First-principles data

| Formula | Space group | System | Functional | Remark | Result |
|---|---|---|---|---|---|
| B-Ta2O5 | C2/c | interstitial Li | HSE06 | - | nearest-neighbour Li–O distance, charge state +1 1.94 Å; nearest-neighbour Li–O distance, charge state 0 1.93 Å |
| wurtzite BeO | P63mc | Li on Be's site | r2SCAN | - | nearest-neighbour Li–O distance, charge state 0 1.77 Å; Li dopant offset from the lattice site at q = 0 0.09 Å |
| cubic La$_{2}$O$_{3}$ | Ia-3 | lithium interstitial (Li$_\text{i}$) | DD-RSH-CAM | - | nearest-neighbour Li–O distance, charge state +1 1.89 Å; nearest-neighbour Li–O distance, charge state 0 1.87 Å |
| alpha-Al$_{2}$O$_{3}$ | R-3c | lithium incorporated on the aluminum sublattice (Li$_\text{Al}$) | DD-RSH-CAM | - | nearest-neighbour Li–O distance, charge state +2 1.73 Å; Li dopant offset from the lattice site at q = +2 0.45 Å; nearest-neighbour Li–O distance, charge state +1 1.90 Å; Li dopant offset from the lattice site at q = +1 0.18 Å; nearest-neighbour Li–O distance, charge state 0 1.91 Å; Li dopant offset from the lattice site at q = 0 0.18 Å |
| Dy$_{2}$O$_{3}$ | Ia-3 | lithium interstitial (Li$_\text{i}$) | r2SCAN | this charge state isn't settled | nearest-neighbour Li–O distance, charge state 0 1.83 Å |